Computed values

Compound & Space group & Case & Method & Remark & Result \\
\hline
In$_{2}$Pt$_{2}$Mg$_{3}$ & R-3m & using the Mg$_{3}$Ni$_{2}$In$_{2}$ cell parameters & LDA & - & average DOS within approximately ±0.2 eV of the Fermi level 0.273 states/eV per atom \\
MnEr$_{2}$BaO$_{5}$ & Immm & - & PBEsol & - & average DOS within approximately ±0.2 eV of the Fermi level 1.342 states/eV per atom; spin polarization around the Fermi energy -88.96 %; highest spin magnetic moment among all atomic sites 3.222 μB \\
WCrPb$_{2}$O$_{6}$ & Fm-3m & +1.6% axial strain in the [110] direction & LDA & - & average DOS within approximately ±0.2 eV of the Fermi level 0.203 states/eV per atom; spin polarization around the Fermi energy -88.66 %; highest spin magnetic moment among all atomic sites 2.199 μB \\
In5SbAs4 & I4/mmm & at 2 GPa & r²SCAN & - & average DOS within approximately ±0.2 eV of the Fermi level 0.490 states/eV per atom \\
AlMo$_{3}$ & Fm-3m & - & HSE06 & - & average DOS within approximately ±0.2 eV of the Fermi level 0.603 states/eV per atom; mean carrier speed at the Fermi energy 5.908 10⁵ m/s \\
Ni$_{2}$SSe$_{2}$ & R-3m & - & r²SCAN+rVV10 & - & average DOS within approximately ±0.2 eV of the Fermi level 0.624 states/eV per atom \\
Ni$_{2}$CoSi$_{6}$ & I4/mmm & - & WC & - & average DOS within approximately ±0.2 eV of the Fermi level 0.152 states/eV per atom \\
HfTe$_{2}$ (hafnium ditelluride) & P6$_{3}$/mmc & - & LDA & - & average DOS within approximately ±0.2 eV of the Fermi level 0.342 states/eV per atom \\
Ti2Al2C3 & C2/m & - & r²SCAN & - & average DOS within approximately ±0.2 eV of the Fermi level 0.343 states/eV per atom \\
Sn$_{2}$Cu$_{3}$NiCo$_{2}$ & Pm & +1% axial strain in the [001] direction & r²SCAN & - & average DOS within approximately ±0.2 eV of the Fermi level 0.546 states/eV per atom; spin polarization around the Fermi energy -30.55 %; highest spin magnetic moment among all atomic sites 1.606 μB \\
Ti$_{2}$VSi$_{2}$C$_{5}$ & P3m1 & +3% biaxial strain in (11-20), no Poisson relaxation & PBEsol & - & average DOS within approximately ±0.2 eV of the Fermi level 0.523 states/eV per atom; spin polarization around the Fermi energy 26.97 %; highest spin magnetic moment among all atomic sites 0.314 μB; mean in-plane stress (negative in compression) 11.78 GPa \\
NiPt$_{6}$Fe & P4/mmm & under biaxial strain of +1% in the (001) plane & WC & - & average DOS within approximately ±0.2 eV of the Fermi level 1.132 states/eV per atom; highest spin magnetic moment among all atomic sites 3.185 μB \\
In$_{2}$PdMg$_{5}$ & I4/mmm & under biaxial strain of -0.5% in the (001) plane & HSE06 & doubtful & average DOS within approximately ±0.2 eV of the Fermi level 0.363 states/eV per atom \\
Sc2Ni4AlSi3 & P-4m2 & - & WC & - & average DOS within approximately ±0.2 eV of the Fermi level 0.582 states/eV per atom \\
GaZnCo$_{2}$Ir$_{2}$Ti$_{2}$ & P-4m2 & - & PBEsol & - & average DOS within approximately ±0.2 eV of the Fermi level 0.422 states/eV per atom; spin polarization around the Fermi energy 72.13 %; G$_{VRH}$ 53.45 GPa; E$_{VRH}$ 148.5 GPa; elastic stiffness coefficient c$_{11}$ 349.0 GPa; elastic stiffness coefficient c$_{12}$ 108.0 GPa \\
MnNiGa2 & P4/mmm & on the lattice of MnPdGa2 & MS2 & - & average DOS within approximately ±0.2 eV of the Fermi level 0.399 states/eV per atom; mean carrier speed at the Fermi energy 4.788 10⁵ m/s; spin polarization around the Fermi energy -9.07 %; highest spin magnetic moment among all atomic sites 2.728 μB \\
AlB2-type PuB2 & P6/mmm & +1% uniaxial strain along [0001] & LDA & not the ground state & average DOS within approximately ±0.2 eV of the Fermi level 1.814 states/eV per atom; mean carrier speed at the Fermi energy 1.472 10⁵ m/s; spin polarization around the Fermi energy 65.55 %; highest spin magnetic moment among all atomic sites 3.505 μB; strain-induced change in total energy 1.198 meV atom⁻¹; longitudinal stress in uniaxial tension (+) or compression (−) 3.579 GPa \\
GaAuCu$_{2}$Se$_{4}$ & I-42m & under biaxial strain of +2% in the (100) plane & LDA & doubtful: the average over energy may be far from the value at the Fermi level itself, and can even change the other way & average DOS within approximately ±0.2 eV of the Fermi level 0.606 states/eV per atom \\
ThSi2-type yttrium disilicide & - & under biaxial strain of +0.5% in the (110) plane & PBEsol & - & average DOS within approximately ±0.2 eV of the Fermi level 0.405 states/eV per atom; strain-induced change in total energy 0.544 meV atom⁻¹; mean in-plane stress (negative in compression) 0.929 GPa \\
Au$_{4}$Zr & I4/m & - & PBEsol & - & average DOS within approximately ±0.2 eV of the Fermi level 0.386 states/eV per atom; G$_{VRH}$ 43.89 GPa; E$_{VRH}$ 121.3 GPa; elastic stiffness coefficient c$_{11}$ 206.3 GPa; elastic stiffness coefficient c$_{12}$ 147.4 GPa; elastic stiffness coefficient c$_{13}$ 158.0 GPa \\
Ga2SbB2As5 & Cm & on the lattice of Ga2AlB2As5 & PBEsol & - & average DOS within approximately ±0.2 eV of the Fermi level 0.157 states/eV per atom \\
PtFe$_{2}$ & P-3m1 & at p = 5 GPa & r²SCAN-L & - & average DOS within approximately ±0.2 eV of the Fermi level 1.091 states/eV per atom; spin polarization around the Fermi energy -74.97 %; highest spin magnetic moment among all atomic sites 2.952 μB \\
L10 PtV & - & - & HSE06 & - & average DOS within approximately ±0.2 eV of the Fermi level 0.424 states/eV per atom; mean carrier speed at the Fermi energy 6.930 10⁵ m/s; G$_{VRH}$ 159.9 GPa; E$_{VRH}$ 402.1 GPa; elastic stiffness coefficient c$_{11}$ 632.6 GPa; elastic stiffness coefficient c$_{12}$ 71.91 GPa \\
AuSbSe & C2/m & at p = 6 GPa & PBEsol & - & average DOS within approximately ±0.2 eV of the Fermi level 0.315 states/eV per atom \\